Cu29Be3Ge4 in C2/m, (001) surface by RPBE => ΔE_ads(OH) at the RPBE level 0.11 eV, DFT-RPBE adsorption energy E_ads of Cl -0.95 eV, RPBE ΔΔE_ads (Cl − OH) -1.06 eV